DFT results

formula & symmetry & case & theory & remark & result & experiment \\
\hline
V₃O₂Te₄ & C2/m, no. 12 & - & r2SCAN+rVV10 & - & E_exfol 14.8 meV/Å^2 & - \\
K₂GaIO₆ & Fm3̄m, no. 225 & - & DFT (r2SCAN) & - & E_f -1.25 eV per atom & - \\
KVO₃ & Pbcm, no. 57 & - & DFT (r2SCAN) & - & crystal density 2.93 g cm⁻³; formation energy with respect to competing phases -19 meV/atom; cohesive energy per atom 5.35 eV per atom & density = 2.9 g/cm³ (orthorhombic, directly measured) \\
(0001)-oriented Hf₄C₃O₂ surface & P3̄m1, no. 164 & - & DFT (r2SCAN) & - & WF 5.22 eV & - \\
Pb4Zr9N6 & R-3m & - & DFT (r2SCAN) & - & E_f -1.28 eV per atom & - \\
Ag₃Zn & P6̄m2, no. 187 & - & DFT (r2SCAN) & - & E_f 0.00 eV per atom & - \\
Lu₅Bi₃S₁₂ & C2, no. 5 & - & G0W0 from r2SCAN & - & calculated G0W0 band gap 3.34 eV & - \\
CaTi₂VSb₄ & Fmmm, no. 69 & - & DFT (r2SCAN) & - & modulus of elasticity in shear 50 GPa; Young's modulus 120 GPa & - \\
Ac₂AlTiO₅N & I4mm, no. 107 & - & hybrid DFT (HSE06) & - & E_f -3.10 eV per atom & - \\
AgInSi2As4 & I-4 & - & r2SCAN+rVV10 & - & crystal density 5.16 g cm⁻³; formation energy with respect to competing phases 36 meV/atom; cohesive energy per atom 3.58 eV per atom & - \\
(111)-oriented GdAl surface & Pbcm, no. 57 & - & DFT (r2SCAN) & - & WF 3.05 eV & - \\
Rb₆Al₃H₄F₁₁ & P4/mmm, no. 123 & - & DFT (r2SCAN) & - & bulk modulus 27 GPa & - \\
(110)-oriented Sb₂O₅ surface & C2/c, no. 15 & on: cation & DFT (r2SCAN) & - & NH₃ adsorption energy (ΔE_ads) at a cationic metal or metalloid center -1.88 eV & - \\
LaScSi₂B₂O₁₀ & Pc, no. 7 & - & hybrid DFT (HSE06) & - & average volume per atom 10.6 Å3/atom & - \\
(111)-oriented LiRhAl₂ surface & Fm3̄m, no. 225 & - & PET-MAD, on structures that it relaxed and DFT didn't & on (111), next to Al and Rh & MLIP activation barrier E_a for H₂ dissociation from the gas phase at MLIP-optimized geometries 0.55 eV; H₂ dissociation TS energy from a machine-learning potential on structures it optimized 0.55 eV & - \\
BaIrSi & P2₁3, no. 198 & - & DFT (r2SCAN) & - & modulus of elasticity in shear 20 GPa; Young's modulus 56 GPa & - \\
(As₂H₄)(H₂S)₆(As₄S₄)₄ & P1̄, no. 2 & - & a fit to the RPA's screening (on r2SCAN's bands) & - & range-separation parameter 1.19 Å⁻¹ & - \\
W₃Te₂Se₄ & Cm, no. 8 & - & r2SCAN+rVV10 & - & average volume per atom 22.6 Å3/atom & - \\
double perovskite LiBa₂OsO₆ & - & neutral oxygen vacancy (VO), O-rich chemical potentials & r2SCAN+U & - & formation energy 1.92 eV & - \\
Na₂IrN & P3₁12, no. 151 & - & DFT (r2SCAN) & - & bulk modulus 46 GPa & - \\
SnSbF₅ & Cc, no. 9 & - & DFT (r2SCAN) & - & modulus of elasticity in shear 10 GPa; Young's modulus 24 GPa & - \\
ordered K₀.₅Li₀.₅F & Cmcm, no. 63 & - & DFT (r2SCAN) & - & calculated minimum direct energy gap 7.71 eV & - \\
(010)-oriented PtAl₃ surface & Cmcm, no. 63 & - & DFT (r2SCAN) & - & WF 3.77 eV & - \\
MnReSbO₇ & P3̄, no. 147 & - & r2SCAN+U+rVV10 & - & bulk modulus 56 GPa & - \\
Pt6Sb & P63/m & (10-10) surface & DFT (r2SCAN) & - & surface formation energy 1.18 J/m^2 & - \\
(0001)-oriented MgMoO₄ surface & R3̄, no. 148 & - & r2SCAN+rVV10 & - & VBM depth below vacuum (semi-local functional) 9.21 eV; electron affinity χ from a semilocal functional 5.08 eV & - \\
Sc₂ON & Fd3̄m, no. 227 & - & DFT (r2SCAN) & - & E_f -2.77 eV per atom & - \\
TaP & I41md & (110) surface & DFT (r2SCAN) & - & WF 3.95 eV & - \\
NiIrGe2 & Pmn21 & (111) surface, no spin & DFT (r2SCAN) & - & surface formation energy 1.70 J/m^2 & - \\
(001)-oriented CaFe2O4-type BaGd₂O₄ surface & - & - & DFT (r2SCAN) & - & ionization potential (IP) 4.62 eV & - \\
(111̄)-oriented La₃Tm₂Ru₂ surface & C2/c, no. 15 & - & DFT (r2SCAN) & - & WF 2.60 eV & - \\
ZnSiP₂ & Pna2₁, no. 33 & - & derived from a search for surface states (r2SCAN) & may differ on a face or cut of like energy & semi-local surface gap normalised to the bulk value, E_g,surf/E_g,bulk 79 % & - \\